DFT results

the reactant complex of the gas-phase protolysis RhCl3 + CH3C(O)OH → Rh(CH3C(O)O)Cl2 + HCl, singlet; ωB97X-D3(BJ); Rh-Cl distance (bond that the reaction breaks) 2.21 Å; Rh-Cl Mayer bond order (bond that the reaction breaks) 0.97; H-O distance (bond that the reaction breaks) 0.99 Å; H-O Mayer bond order (bond that the reaction breaks) 0.87; Rh-O distance (bond that the reaction forms) 2.10 Å; Rh-O Mayer bond order (bond that the reaction forms) 0.33
non-crystalline In–Ga–Zn oxide with [In]:[Ga]:[Zn] = 1:4:1, O atom (neighbours Ga at 1.82 Å (which has 4 O), Ga at 1.85 Å (4 O), Ga at 1.97 Å (6 O)), pristine structure from quench run 8, 1 eV line broadening, absolute energy scale set by the measured peak of ZnO; LAK with a full core hole on r2SCAN geometries (remark: such values missed their lab check; a learned potential made the glass); onset of the O K-edge absorption (where the cross-section reaches 0.25 Mb) 532.74 eV; centroid of the O K-edge absorption (over 528 to 548 eV) 538.85 eV; peak energy of the O K-edge absorption (1st of 3 peaks) 534.9 eV; peak energy of the O K-edge absorption (2nd of 3 peaks) 537.9 eV; peak energy of the O K-edge absorption (3rd of 3 peaks) 540.1 eV
silicon vacancy close to the Si(001)/Al₂O₃ interface, 1.8 Å into the Si from interface 2, the lower (001) face of Si against Al2O3, at a site bonded to 4 Si; HSE06 (remark: one site in one model); net spin moment (charge state +2) 0.00 μB; shortest distance across the vacancy, Si-Si (charge state +2) 2.40 Å
bare TiN (100) substrate, C atom (in C10H24N3W; bonded to N and 3 C; one of 2 alike) of the adsorbed product of the step W(NtBu)2(NMe2)2 → W(NtBu)2(NMe2)* + NMe2*, adsorbed at an areal density of 0.86/nm²; PBEsol ΔSCF on r2SCAN+rVV10 geometries (remark: its lab check passed, but had no case like this; the product may have lower forms; the hole is probably overscreened in this small cell; a charge-transfer final state, so the main line may lie higher); core-level C 1s binding energy (from the Fermi level, calibrated to one measured line) 286.80 eV